AlZr2N MAX phase, +1.6% isotropic strain within the (0001) plane by PET-MAD-S 1.6 (machine-learned potential) → energy relative to the unstrained cell 7.280 meV/atom, mean in-plane stress, positive in tension 4.283 GPa
baddeleyite-type TiO2 [P21/c, No. 14], +3% biaxial strain in (100), no Poisson relaxation by WC (remark: doubtful: it includes the strain energy of another functional's geometry) → energy relative to the unstrained cell 19.00 meV/atom
V3B2 [P4/mbm, No. 127], +4.5% [001]/[100] shear strain by PET-MAD-S 1.6 (machine-learned potential) → energy relative to the unstrained cell 12.07 meV/atom, shear stress 8.882 GPa
Ga4As3Bi [Pmm2, No. 25], +1.5% isotropic strain within the (001) plane by GFN1-xTB (tight binding) → energy relative to the unstrained cell 2.456 meV/atom, mean in-plane stress, positive in tension 0.955 GPa
Ge8Se3Te5 [Cm], +3% biaxial strain in the (001) plane, other dimensions held by PET-OMAD-S (machine-learned potential) → energy relative to the unstrained cell 11.67 meV/atom, mean in-plane stress, positive in tension 2.339 GPa
MgZnO2 [P4/mmm], -2.4% uniaxial strain along [110], other dimensions held by vdW-DF-cx → energy relative to the unstrained cell 5.031 meV/atom, uniaxial stress, positive in tension -7.424 GPa
Ga2InPAs2 [P3m1, No. 156], uniaxially strained by +3% along [11-20], zero transverse strain by GFN1-xTB (tight binding) → energy relative to the unstrained cell 6.452 meV/atom, uniaxial stress, positive in tension 2.795 GPa
Al8Cu3Pt [C222, No. 21], -3% isotropic strain within the (100) plane by PET-OMAD-S (machine-learned potential) → energy relative to the unstrained cell 14.56 meV/atom, mean in-plane stress, positive in tension -5.085 GPa
ordered Ga0.5Al0.5N [P3m1, No. 156], [11-20] axis strained uniaxially by +1% by DFT (LDA) → energy relative to the unstrained cell 0.926 meV/atom, uniaxial stress, positive in tension 3.008 GPa
ZrHfPbBaO6 [Pmmm, No. 47], -1.5% isotropic strain within the (001) plane by DFT-PBEsol → energy relative to the unstrained cell 6.908 meV/atom, mean in-plane stress, positive in tension -5.090 GPa
Ni2Cu3 [C2/m], -1.2% biaxial strain in the (001) plane by DFT-PBE → energy relative to the unstrained cell 2.611 meV/atom, mean in-plane stress, positive in tension -2.911 GPa
Nb2O5 [Pbam, No. 55], [010] axis strained uniaxially by -0.5% by DFT-r2SCAN → energy relative to the unstrained cell 0.027 meV/atom, uniaxial stress, positive in tension -0.092 GPa
ordered Zr0.25Ti0.75Si [Cc, No. 9], +1.5% isotropic strain within the (001) plane by PET-MAD-S 1.6 (machine-learned potential) → energy relative to the unstrained cell 6.261 meV/atom, mean in-plane stress, positive in tension 4.184 GPa
AlB2N3 [Cmc21], -1.6% biaxial strain in the (010) plane by DFT-PBE → energy relative to the unstrained cell 6.782 meV/atom, mean in-plane stress, positive in tension -9.170 GPa
arsenopyrite (FeAsS), -2.25% isotropic strain within the (001) plane by PET-OMAD-S (machine-learned potential) → energy relative to the unstrained cell 17.55 meV/atom, mean in-plane stress, positive in tension -9.413 GPa
spinel In2NiS4, [111] axis strained uniaxially by -1.5% by SevenNet-0 (machine-learned potential) → energy relative to the unstrained cell 1.220 meV/atom, uniaxial stress, positive in tension -1.234 GPa
Au2In3Sb [R3m], +2% biaxial strain in the (0001) plane, other dimensions held by DFT-PBE (remark: doubtful) → energy relative to the unstrained cell 8.061 meV/atom
GaN, +3.6% isotropic strain within the (11-20) plane by DFT-r2SCAN → energy relative to the unstrained cell 34.94 meV/atom, mean in-plane stress, positive in tension 13.52 GPa
Ti2CSi [R-3m], +1.5% biaxial strain in the (10-10) plane by MACE-MPA-0 (machine-learned potential) → energy relative to the unstrained cell 4.543 meV/atom, mean in-plane stress, positive in tension 3.678 GPa
CoAgO2 [R-3m, No. 166], [0001] axis strained uniaxially by -0.75% by DFT-r2SCAN → energy relative to the unstrained cell 0.749 meV/atom, uniaxial stress, positive in tension -2.922 GPa
MoWSTe2Se [Pmn21, No. 31], +1.2% isotropic strain within the (010) plane by MACE-MPA-0+D3(BJ) (machine-learned potential) → energy relative to the unstrained cell 3.241 meV/atom, mean in-plane stress, positive in tension 1.963 GPa
C [R-3m, No. 166], [11-20] axis strained uniaxially by -0.5% by rVV10 → energy relative to the unstrained cell 0.710 meV/atom, uniaxial stress, positive in tension -5.039 GPa
In6TeSe2S3 [Cm, No. 8], [100] axis strained uniaxially by -3.6% by PET-MAD-S 1.6+D3(BJ) (machine-learned potential) → energy relative to the unstrained cell 6.974 meV/atom, uniaxial stress, positive in tension -2.119 GPa
brannerite-type V2ZnO6, -0.8% isotropic strain within the (001) plane by DFT-PBEsol → energy relative to the unstrained cell 0.902 meV/atom, mean in-plane stress, positive in tension -1.578 GPa